Simulation summary

DFT-HSE06 predicts that titanium on the silicon site in wurtzite-stannite copper zinc silicon sulfide (substituted fraction x = 1/4) has a substitutional energy of -1.5 eV. MACE-MPA-0 (machine-learned potential) gives indium on the silicon site (next to 1 Mo, 5 Pt and 2 Si) in Pt2MoSi3 (No. 26) (substituted fraction x = 1/12) a substitutional energy of 1.1 eV. DFT-r2SCAN predicts that indium on the aluminum site (site 1 of 7) in Al7GaN7As (No. 6) (substituted fraction x = 1/14) has a substitutional energy of 2.8 eV. DFT-r2SCAN gives W substituting for Hf in ScHf2Pt9 (P4/mmm) (1 in 8) (remark: doubtful) a substitutional energy of 3.9 eV. DFT (LDA) gives arsenic on the silicon site in AlCo2Si2 (No. 164) (substituted fraction x = 1/18) (remark: doubtful: it includes the strain energy of another functional's geometry) a substitutional energy of 1.0 eV. DFT-PBEsol predicts that nickel on the copper site in CuRh2Si (No. 225) (substituted fraction x = 1/8) has a substitutional energy of 0.3 eV. MACE-MPA-0 (machine-learned potential) gives Cu substituting for Ta (7-fold site) in Ta3B4 (Immm) (1 in 15) a substitutional energy of 2.6 eV. DFT (LDA) gives zinc on the tin site in Sn2GaMg9 (No. 123) (substituted fraction x = 1/8) (remark: doubtful: it includes the strain energy of another functional's geometry) a substitutional energy of 0.5 eV. DFT-HSE06 gives gallium on the boron site (next to 1 C) in B6C (No. 166) (substituted fraction x = 1/48) a substitutional energy of 4.0 eV. DFT-HSE06 gives platinum on the nickel site (site 2 of 3) in Ni4Y2Ge3Si (No. 115) (substituted fraction x = 1/16) (remark: doubtful: it includes the strain energy of another functional's geometry) a substitutional energy of -0.8 eV. DFT (LDA) predicts that phosphorus on the carbon site in a sheet of Nb2CSe2 (substituted fraction x = 1/9) (remark: doubtful: it includes the strain energy of another functional's geometry) has a substitutional energy of 0.3 eV. MACE-MPA-0 (machine-learned potential) gives rhodium on the copper site in roquesite (copper indium sulfide) (substituted fraction x = 1/8) a substitutional energy of 1.2 eV. DFT-PBEsol gives Ag substituting for Ru in RuO2 (Pa-3) (1 in 8) a substitutional energy of 2.9 eV. SCAN gives selenium on the antimony site in Al2Ga2P3Sb (No. 6) (substituted fraction x = 1/4) (remark: doubtful: it includes the strain energy of another functional's geometry) a substitutional energy of -0.2 eV. SevenNet-l3i5 (machine-learned potential) predicts that silver on the titanium site (6-fold site) in NiTi2 (No. 227) (substituted fraction x = 1/16) has a substitutional energy of 0.9 eV. SevenNet-l3i5 (machine-learned potential) gives rhodium on the iridium site (site 2 of 3) in PtIr5W2 (No. 38) (substituted fraction x = 1/20) a substitutional energy of 0.0 eV.